Calculations on monoclinic Hf9Na2N12 (C2/m) with r²SCAN yield a surface energy of the most stable facet and termination of 0.59 J m-2.